Calculated properties

formula; space group; theory; result
YScV2O8; I-4; r²SCAN; CBM effective mass 2.21 m_0
InGa4P2Sb3; R3m, rhombohedral; LDA; density of electronic states g(E) within roughly 0.2 eV on either side of the Fermi level 0.036 states/eV per atom